* In$_{3}$TlH$_{4}$S$_{4}$ [P1]: SOGGA hole mass (harmonic mean over directions) 1.481 m_e
* SiC$_{3}$O$_{8}$ [C2]: GGA-PBEsol (remark: doubtful) hole mass (harmonic mean over directions) 2.782 m_e
* SrBaB$_{2}$Se$_{5}$ [P1]: SG4 hole mass (harmonic mean over directions) 0.821 m_e
* BiCa$_{4}$S$_{2}$Br [I4/mmm]: r²SCAN hole mass (harmonic mean over directions) 0.426 m_e, highest zone-centre vibration of the computed cell 242.3 cm⁻¹
* AlAcK$_{2}$Se$_{4}$ [P2/m]: r²SCAN hole mass (harmonic mean over directions) 0.455 m_e
* Zn$_{5}$HgMg$_{2}$Se$_{8}$ [P3m1]: r²SCAN hole mass (harmonic mean over directions) 0.402 m_e
* YSeI [Pmmn]: r²SCAN+rVV10 (remark: doubtful) hole mass (harmonic mean over directions) 0.840 m_e
* Tl2HSCl [P4mm]: LDA hole mass (harmonic mean over directions) 0.231 m_e